ordered GeSe0.5Te0.5, nanosheet by hybrid DFT (HSE06) (remark: doubtful) -> electron affinity 3.17 eV